With r2SCAN, we obtain for the C-Ti pair (CSi–TiSi) in 4H-silicon carbide (4H polytype, charge 0, C1 symmetry, local vibrational mode: the 4th highest of 5 found about its light atoms, mostly of atoms other than the defect's C, in a phonon gap) (remark: the defect has a further local mode, which wasn't calculated) a proportion of the vibrational mode's kinetic energy localised on the carbon of the defect of 0.03. With HSE06, we obtain for N on O's site next to a vacancy of Ga in β-Ga2O3 (C2/m) (charge -1, spin 1/2, on the Ga site with 4 O at a mean 1.84 Å and the O site with 3 Ga at a mean 1.87 Å, about C1 symmetry, nucleus: Ga with 6 O at 1.89 to 2.14 Å, 4.28 Å from the atom with the most spin) (remark: this charge is never the stable one) a ⁶⁹Ga quadrupolar coupling constant CQ of 26.6 MHz, a ηQ of 0.03, a spin-up minus spin-down electron count in the atom's Voronoi cell of 0.001 electrons, a p-orbital spin population in the atom's PAW sphere of 0.001 electrons and an integrated d spin density inside the atomic PAW sphere of 0.001 electrons. With r2SCAN, we obtain for H_O in a-InGaZnO4 (cooling rate 3 K/ps) (charge state 0, H bonded to two Zn atoms (1.52 and 2.11 Å), closest O 2.14 Å away from H) (remark: a learned potential made the glass) a QTAIM charge of H of -0.39 e. With PBEsol, we obtain for the Sb_Si substitutional defect at the Σ11 (113) symmetric [1-10]-tilt grain boundary in fluorite NiSi2 (1 solute atom per 0.72 nm²) (remark: not checked against measurements) a Rice-Wang change in work of separation per solute atom, solute left in its as-cleaved position (negative if embrittling) of -0.50 eV. Calculations on the reaction [C2F3O2]* + Hf(NMe2)4 → NMe2* + [C2F3O2]Hf(NMe2)3 (Hf(NMe2)4 = tetrakis(dimethylamido)hafnium) at a full inhibitor layer of CF3COOH (bound by CF3COOH + OH* → C2O2F3* + H2O; 3.4 per nm²) on amorphous SiO2 with 4.1 OH per nm² (1.45 nm² cell, gas at 10 Pa) with transition-state theory on optB88-vdW//r²SCAN+rVV10 (remark: not checked against measurements; a higher saddle may lie on the way; from a constrained structure, not a true saddle; one patch of a glass that a learned potential made; the by-product is still bonded; the separated products may be too high; the slab has a lower form; with estimated vibrations) yield a log10 of net reaction events per site per second at 150 °C, disregarding competing reactions of 2.8, a log10 of net reaction events per site per second at 250 °C, disregarding competing reactions of 1.2 and a log10 of net reaction events per site per second at 350 °C, disregarding competing reactions of 0.2. Calculations on the reaction 2 Ni(dmap)2(g) + 2 Si2Cl6(g) → Ni2Si(s) + 4 CH3N(CH3)CH2C(CH3)O(g) + 3 SiCl4(g) + 2 H2(g) (dmap: 1-dimethylamino-2-propoxide) with ωB97M(2) with measured sublimation enthalpies and rev-vdW-DF2's formation energy of the solid (remark: the same calculation in ωB97M-V missed its lab check) yield an enthalpy change of the reaction at 298 K of 1.19 eV. With r²SCAN with HSE06 band edges, we obtain for B at the Te position (BTe) in paratellurite (tellurium dioxide) (remark: the host's gap may be too narrow; the carriers probably lie mostly on the host's atoms) an E(+1/-1) - E_VBM of 0.84 eV and an E_CBM - E(+1/-1) of 3.32 eV. With B3LYP-D4/C-PCM, we obtain for the first transition state in the aqueous cleavage of the Sc-N bond of Sc(OH)2(H2O)-NHSc(OH)2(H2O) (a cluster model of ScN) by HF2⁻ (3 further explicit waters, etchant at 1 mol/L, a path on which the metal first binds the new group; at this point: Sc-F forms) a Sc–N distance to the leaving group of 2.197 angstrom, an imag. freq. (abs. value) of 115 cm⁻¹, a length of the forming Sc–F bond of 2.736 angstrom and an angle of the bond being formed to the leaving-group bond of 144 deg. With r²SCAN+rVV10, we obtain for SiH3 on NH-terminated TiN(111), with 1 ML NH in the next-layer N sites (molecular adsorption, coverage 1.08 nm⁻²) (remark: not checked against measurements; an idealized termination) a ΔE_ads (negative means binding) of -1.81 eV. With r2SCAN, we obtain for an O vacancy with added NH near the interface of amorphous Al2O3 on amorphous In3GaZn2O8 (0.4 Å into the amorphous In3GaZn2O8 from interface 1) (remark: one site in one model; a lower structure may be missing; includes a wider rearrangement of the stack; not checked against measurements) a passivation energy relative to N2 and H2 molecular reservoirs (negative = exothermic), EF at midgap of amorphous In3GaZn2O8 of 1.31 eV and an energy of the passivation reaction with NH3 that releases H2 (negative = exothermic), EF at midgap of amorphous In3GaZn2O8 of 2.30 eV. With harmonic transition-state theory on rev-vdW-DF2, we obtain for CCN* dissociation into CN* and C* on Ir(111) (remark: this method missed its lab check on barriers) a log10(kf/s⁻¹) at 200 °C of 0.3, a log10(kf/s⁻¹) at 300 °C of 2.5, a log10(kf/s⁻¹) at 400 °C of 4.0 and a log10(k_rev/s⁻¹) at 300 °C, per site at unit coverages of 3.8. With HSE06 ΔSCF on r²SCAN geometries, we obtain for the metal atom (of those within 4 Å) whose 1s level changes most at an O vacancy (charge +2) in gallium zinc oxide (amorphous, 2 Ga per 1 Zn) (remark: not checked against measurements; a learned potential made the glass; without the cell's charged background, about 0.2 eV higher per unit of positive charge; some sites include a lasting rearrangement of the glass) an average Zn 2p chemical shift at 4 zinc sites from the mean zinc binding energy in the defect-free film of 0.23 eV, a min. ΔBE(Zn 2p) (4 Zn sites, vs. mean Zn BE of the defect-free film) of -0.46 eV and a Zn 2p core-level binding energy shift relative to the Zn average in the defect-free film (maximum over 4 sites where the atom is Zn) of 0.65 eV. With ωB97M-V/SMD//B3LYP-D4, we obtain for Ge–O bond cleavage in Ge(OH)3-OSiH3 (a cluster model of SiGe oxide) by H2SO4 in aqueous solution (associative reaction path, 1 M etchant as a preformed complex, 3 added explicit waters) (remark: this method missed its lab check) a ΔG(separated reactants → reactant complex) at 25 °C of 16.6 kJ mol⁻¹, a G_rel of the Ge–O bond-forming, H-transfer transition state TS1 (25 °C, zero at separated reactants) of 28.6 kJ mol⁻¹, a ΔG for forming the first intermediate, an adduct, from the separate reactants at 25 °C of 23.2 kJ mol⁻¹, a TS2 free energy referenced to the free reactants (H-transfer step, T = 25 °C) of 35.5 kJ mol⁻¹, a ΔG(IM2) relative to isolated reactants (adduct, T = 25 °C) of 35.3 kJ mol⁻¹ and a Gibbs free energy change at 25 °C from the isolated reactants to the third transition state (transfer of hydrogen) of 38.7 kJ mol⁻¹. Calculations on Ag at the Σ3 (111)[1-10] symmetric tilt grain boundary in bcc Mo (one solute atom per 0.69 nm²) with PBEsol (remark: the same calculation in r2SCAN missed its lab check) yield a segregation energy at the most stable site, relative to a substitutional site in bulk Mo (negative = favorable segregation) of -1.16 eV. Calculations on the H-H pair (H_i–H_i) in monoclinic hafnium oxide (C1 geometry, q = 0) with RPBE at r²SCAN's lattice yield a hydrogen–hydrogen bond distance in the defect centre of 0.748 angstrom. With r²SCAN molecular dynamics, we obtain for the recoil ejection of Al from the surface of bare α-Al2O3(0001) (kick along the outward normal to the Al atom, which has 6 Al-O bonds to the surface and lies 1.01 Å below the highest atom, 1.37 nm² cell at 0 K, one trajectory after a recoil of 25.2 eV) an E⊥(Al) at t = 4.08 fs of 22.93 eV, an E⊥(Al) at t = 8.41 fs of 20.39 eV, an E⊥(Al) at t = 12.19 fs of 18.85 eV, an E⊥(Al) at t = 17 fs of 15.85 eV, an E⊥(Al) at t = 21.4 fs of 12.86 eV and an E⊥(Al) at t = 27.4 fs of 9.45 eV. Calculations on the reaction WF2(g) → WF(g) + F(g) with PBE0-D3(BJ)//ωB97X-D3(BJ) (remark: not checked against measurements; a ground state's spin is unsure) yield a bond dissociation energy (BDE) at 0 K of 6.02 eV. Calculations on substitutional Cl at the Al site of the Σ5 (210)[001] symmetric tilt grain boundary in CsCl-type NiAl (solute at its minimum-energy site, area per solute 0.73 nm²) with r2SCAN yield a shortest Cl–Ni interatomic distance involving the solute of 2.23 angstrom, a shortest Cl–Al interatomic distance involving the solute of 2.96 angstrom, a Cl solute charge from Bader analysis of -0.62 e and an atomic volume of the Cl solute (Voronoi) of 14.5 Å3. With vdW-DF2, we obtain for Ga(NMe2)3 adsorbed on bare Cu(111) (molecular adsorption, coverage 0.67 nm⁻²) (remark: the same calculation in r2SCAN+rVV10 missed its lab check; counts from the monomer, though the vapour can be largely dimers) a ΔE_ads (negative means binding) of -1.10 eV. With DD-PBE0 on HSE06 geometries, we obtain for interstitial Ta in β-Si3N4 (P63/m) (charge 0, spin 1/2, about S6 symmetry, nucleus: Si with 4 N at 1.74 to 1.76 Å, 2.76 Å from the atom with the most spin, mean of 6 alike) (remark: the isotropic part lacks core polarization) an A_iso(²⁹Si) of 3.52 MHz and an axial component b of the ²⁹Si hyperfine tensor (A∥ = a + 2b) of 0.50 MHz. Calculations on the intermediate in the aqueous cleavage of the Ge-Ge bond of Ge(GeH3)3-GeH3 (a cluster model of germanium) by OH⁻ (3 further explicit waters, etchant at 1 mol/L, direct path with no adduct; at this point: with the bond broken and a new group on the center) with ωB97M-V/SMD//B3LYP-D4 yield a net atomic charge of the germanium centre from intrinsic atomic orbitals of 0.42 e, a leaving-germanium IAO charge of -0.40 e and a new-bond Ge–O Wiberg index of 0.71. Calculations on the reaction Ta((CH3)3CN)(NH3)* → Ta((CH3)3CN)(NH2)* + H* on N-terminated ε-TaN(10-11) with rev-vdW-DF2 (remark: this method missed its lab check) yield an activation energy from the adsorbed reactant of 0.58 eV. With r²SCAN+rVV10, we obtain for the reaction Si-H* + Si(OEt)4 → Si-Si(OEt)3* + EtOH (ligand exchange on a hydrogen-ended surface) on H-terminated Si(100)-(2×1) with one H per dimer atom (surface cell area 1.18 nm²) (remark: not checked against measurements; crowded by its periodic images; the saddle covers only part of the step) a barrier height referenced to the adsorbed state of 2.03 eV, a transition-state energy relative to the separated reactants of 1.48 eV, a reverse activation energy from the adsorbed products of 1.09 eV and an overall energy barrier including desorption (largest rise from any state to a later one) of 2.03 eV. Calculations on gaseous WHCl3⁺ (doublet, cation of: trichlorohydridotungsten) with ωB97X-D3(BJ) yield a tungsten–hydrogen distance of 1.664 angstrom, a shortest center-to-ligand W-Cl distance of 2.162 angstrom, a longest W–Cl distance from the central atom to a ligand of 2.179 angstrom, a minimum bond angle θ(Cl–W–Cl) of 112 deg, a θ_max(Cl–W–Cl) of 128 deg and a smallest Cl–W–H bond angle of 99 deg.